At the r2SCAN level, La2Pd4Zn3Sn in P-4m2 shows a L* value of 81, an a* (CIELAB colour) of 1, a CIE 1976 b* coordinate of 13 and a CIELAB chroma C* of 14. At the r2SCAN level, V3Ir4Al8 in Pm-3m shows a L* value of 71, an a* (CIELAB colour) of 6, a CIE 1976 b* coordinate of 1 and a CIELAB chroma C* of 6. At the r2SCAN level, Nb12RhPt3 in Pmmm shows a L* value of 85, an a* (CIELAB colour) of -3, a CIE 1976 b* coordinate of -1 and a CIELAB chroma C* of 3. At the r2SCAN+rVV10 level, La6Ge2AsSe3 in C2/m shows a L* value of 61, an a* (CIELAB colour) of 1, a CIE 1976 b* coordinate of -5 and a CIELAB chroma C* of 5. At the r2SCAN level, IrPd2Sn4 in R-3m shows a L* value of 80, an a* (CIELAB colour) of -2, a CIE 1976 b* coordinate of -1 and a CIELAB chroma C* of 2. According to r2SCAN, Y2ZnGa2 in P4/mbm has a L* value of 74, an a* (CIELAB colour) of 4, a CIE 1976 b* coordinate of -2 and a CIELAB chroma C* of 5. At the r2SCAN level, Pd2Pt3Ga8 in Cmmm shows a L* value of 80, an a* (CIELAB colour) of 2, a CIE 1976 b* coordinate of 7 and a CIELAB chroma C* of 7. According to r2SCAN, TbFe2B2 in I4/mmm has a L* value of 71, an a* (CIELAB colour) of 8, a CIE 1976 b* coordinate of -1 and a CIELAB chroma C* of 8. At the r2SCAN level, Sr4HgTl3 in I4/mmm shows a L* value of 81, an a* (CIELAB colour) of 11, a CIE 1976 b* coordinate of -1 and a CIELAB chroma C* of 11. According to r2SCAN, LaMgPd4Ga2 in R-3m has a L* value of 81, an a* (CIELAB colour) of 2, a CIE 1976 b* coordinate of 13 and a CIELAB chroma C* of 14. According to r2SCAN, NbMo2Si6 in C222 has a L* value of 77, an a* (CIELAB colour) of 0.00, a CIE 1976 b* coordinate of 1 and a CIELAB chroma C* of 1. At the r2SCAN+rVV10 level, SrLa2InN in P4/mmm shows a L* value of 75, an a* (CIELAB colour) of 1, a CIE 1976 b* coordinate of 4 and a CIELAB chroma C* of 4.